Computed values

- Mg2ZrO4 [Pbam]: r²SCAN+D3(BJ) low-frequency dielectric constant 17.0